Crystal; Symmetry; Theory; Result
NbWCo; Fddd; r²SCAN; "total DOS at the Fermi energy calculated with SOC 1.01 per eV per atom; cohesive energy Ec including the spin-orbit interaction 6.17 eV per atom"
C7H10CuF6NS2; C2/c, #15; r²SCAN+rVV10; "magnitude of CQ(Cu) 7.35 MHz; highest Cu NQR frequency 3.69 MHz; EFG Vzz (S) 16.2 ×10²¹ V/m²; sulfur electric field gradient (EFG) asymmetry parameter 0.83; magnitude of CQ(S) 27.2 MHz; highest S NQR frequency 15.1 MHz"
CoWTeO6; P21212, #18; r²SCAN+U+rVV10; "nearest-neighbour W–O distance 1.73 Å; nearest-neighbour Te–O distance 1.92 Å; nearest-neighbour Co–O distance 2.07 Å"
HgTl2Te; R-3m, #166; r²SCAN+rVV10; total DOS at the Fermi energy calculated with SOC 0.005 per eV per atom
Li4PdP2S8; P-1, #2; r²SCAN shifted to the HSE06 gap; "direct absorption edge (α = 1 μm⁻¹) 3.04 eV; theoretical optical absorption onset relative to Eg 0.30 eV; direct absorption edge (α = 10 μm⁻¹) 3.86 eV; direct absorption coefficient at 589 nm 0.00 per μm; η_max of an ideal 0.5 μm thick solar cell (direct transitions only) 3.4 %"
Mg13Ag3; P-6m2; r²SCAN; "σ_abs/V for a small spherical nanoparticle in water at λ = 400–700 nm 6.1 μm²/μm³; σ_abs/V for a small spherical nanoparticle in water at λ = 700–1350 nm 2.0 μm²/μm³"
Fe2Pd8Pt; Immm, #71; r²SCAN; V/N 15.0 Å^3/atom
Na2NpSe3; C2/m, #12; r²SCAN+rVV10 shifted to the HSE06 gap; "refractive index at 589 nm normal to the ab plane 2.43; refractive index at 589 nm for light polarized at 16° to b 2.65; index of refraction at 589 nm along a principal axis tilted 16° from a 2.70"